Simulation summary

formula, space group, theory, result
SrAg₂GeSe₂S₂, "C2, monoclinic", r2SCAN, "S rms displacement from equilibrium along a, ⟨u_a²⟩^(1/2), at 298 K 0.108 Å; rms displacement u_rms of S along [010] at T = 298 K 0.113 Å; √⟨u_c²⟩ of S at 298 K 0.124 Å"
La₄CoAu₂, "C2/m, monoclinic", r2SCAN, principal component of the electric field gradient at the gold site 12.1 ×10²¹ V/m²; Au-site field-gradient asymmetry parameter 0.48